First-principles data

crystal	symmetry	method	lowest optical phonon frequency at Γ (imaginary shown as negative) [cm⁻¹]
Hf4Mo	C2/m	PET-OMAD-S (machine-learned potential)	41.19
Ga5N4P	I-4m2	MACE-MPA-0 (machine-learned potential)	81.53
Ag3MnZn4	P4/mmm	MACE-MPA-0 (machine-learned potential)	48.26
Ga2Hf3	P4/mbm	SevenNet-l3i5 (machine-learned potential)	65.14